{"formula": "cesium rubidium indium bromide (CsRb₂InBr₄)", "sg": "P2/m", "case": "+1.2% [010] uniaxial strain", "xc": "GGA-PBEsol", "volume [Å^3/atom]": 40}
{"formula": "Pb₅Ge₂S₅Se₂", "sg": "R3m", "xc": "HSE", "heat of formation [eV atom⁻¹]": -0.4}
{"formula": "Hf₃SeS₂", "sg": "Cmcm", "xc": "HSE", "electronic density of states near the Fermi level (within about 0.4 eV) [states/eV per atom]": 0.236, "highest Gamma-point phonon wavenumber of the calculated cell [cm^-1]": 330.4, "energy relative to the composition-weighted average of HfSe and HfS in their P63/mmc forms [meV atom⁻¹]": 18.98}
{"formula": "Zr₂TeS", "sg": "Pmc2₁", "xc": "r2SCAN+SOC", "remark": "doubtful: the cell and its end members may not have kept one structure", "energy relative to the composition-weighted average of ZrTe and ZrS in their Pnma forms [meV atom⁻¹]": 120.3}
{"formula": "Si3Se4", "sg": "Pbam", "case": "-1.6% uniaxial strain along [010]", "xc": "r²SCAN", "lattice constant a [Å]": 7.997, "b [Å]": 10.50, "c [Å]": 3.618, "ρ_calc [g/cm^3]": 4.373, "mean distance to the closest neighbouring atom [Å]": 2.469, "shortest Si–neighbor distance in the first coordination shell [Å]": 2.454}
{"formula": "Sn₂AsPS₆", "sg": "R3", "xc": "mBEEF", "remark": "doubtful: it includes the strain energy of another functional's geometry", "energy relative to the composition-weighted average of SnPS₃ and SnAsS₃ in their R3̄ forms [meV atom⁻¹]": -1.013}
{"formula": "CaMgRh2N2", "sg": "Fmmm", "xc": "r²SCAN", "volume [Å^3/atom]": 14}
{"formula": "Sc-Ru-Ni compound Sc₃Ru₂Ni", "sg": "Cmmm", "xc": "r2SCAN+rVV10", "electronic density of states near the Fermi level (within about 0.2 eV) [states/eV per atom]": 0.438}
{"formula": "manganese cadmium zinc oxide (Mn₂CdZnO₄)", "sg": "I4̄2m", "xc": "LDA", "remark": "not the ground state", "electronic density of states near the Fermi level (within about 0.2 eV) [states/eV per atom]": 0.232, "spin polarization near EF [%]": 85.19, "largest local magnetic moment (spin contribution) [μ_B]": 4.231}
{"formula": "fluorite-type NiSi₂", "case": "+3% strain along [110], no Poisson relaxation", "xc": "GFN1-xTB (tight binding)", "lowest zone-center optical phonon frequency (negative if imaginary) [cm^-1]": 125.4}
{"formula": "Nb-Al compound NbAl₂", "sg": "Cmmm", "xc": "GGA-PBEsol", "electronic density of states near the Fermi level (within about 0.2 eV) [states/eV per atom]": 0.429}
{"formula": "CdGaAsS", "sg": "R3m", "xc": "LDA", "hole effective mass (harmonic mean over directions) [mₑ]": 0.099, "Hill shear modulus [GPa]": 30.21, "E_VRH [GPa]": 79.57, "elastic stiffness c11 [GPa]": 118.7, "elastic stiffness c12 [GPa]": 49.99}
{"formula": "magnesium platinum arsenide (MgPtAs)", "sg": "F4̄3m", "xc": "N12", "volume [Å^3/atom]": 18}
{"formula": "Sc-Ti-Rh compound Sc₂TiRh₃", "sg": "Cmmm", "xc": "HSE", "volume [Å^3/atom]": 16}
{"formula": "Pb₅S₂SeTe₂", "sg": "C2/m", "xc": "GGA-PBEsol", "remark": "doubtful", "hole effective mass (harmonic mean over directions) [mₑ]": 0.118}
{"formula": "Zr-Sc-Ru-Pt compound Zr₅ScRu₂Pt₄", "sg": "I4mm", "xc": "SG4", "volume [Å^3/atom]": 18}
{"formula": "Sr-Pb-Bi compound SrPb₂Bi", "sg": "P4/mmm", "xc": "sX-LDA", "computed electronic band gap [eV]": 0.0}
{"formula": "MnFeZn2", "sg": "Fm-3m", "xc": "WC", "electronic density of states near the Fermi level (within about 0.2 eV) [states/eV per atom]": 0.969, "average vF [10⁵ m/s]": 2.715, "spin polarization near EF [%]": -39.50, "largest local magnetic moment (spin contribution) [μ_B]": 3.046}
{"formula": "Ti₄AuSiN₂", "sg": "P6̄m2", "xc": "HSE", "volume [Å^3/atom]": 13}
{"formula": "In₃P₂As", "sg": "P4̄m2", "xc": "GGA-PBEsol", "elastic stiffness c33 [GPa]": 89.03, "elastic stiffness c44 [GPa]": 40.01, "Voigt-Reuss-Hill Poisson ratio ν_VRH": 0.293, "Vickers hardness HV from an empirical formula [GPa]": 4.570, "polycrystalline longitudinal elastic wave velocity vl [km s⁻¹]": 4.516, "shear sound speed (polycrystalline) [km s⁻¹]": 2.444}
{"formula": "rubidium cadmium yttrium fluoride (RbCdYF₆)", "sg": "P312", "xc": "PET-MAD-S 1.6 (machine-learned potential)", "lowest zone-center optical phonon frequency (negative if imaginary) [cm^-1]": 69.40}
{"formula": "strontium lanthanum silicide (SrLaSi₂)", "sg": "Pmc2₁", "xc": "HSE", "volume [Å^3/atom]": 26}
{"formula": "Ta-Au-Al compound TaAu₃Al₂", "sg": "P4/mmm", "xc": "GGA-PBEsol", "ρ0λ within the basal plane [10⁻¹⁶ Ω m²]": 10.37, "ρλ figure of merit for c-axis transport [10⁻¹⁶ Ω m²]": 14.05, "Voigt-Reuss-Hill Poisson ratio ν_VRH": 0.408, "polycrystalline longitudinal elastic wave velocity vl [km s⁻¹]": 3.832, "shear sound speed (polycrystalline) [km s⁻¹]": 1.509, "Debye characteristic temperature from elastic data [K]": 201.2}
{"formula": "PtSeTe", "sg": "P3̄m1", "xc": "HSE06+D3(BJ)", "remark": "without LO-TO splitting", "ω_max(Γ) [cm^-1]": 225}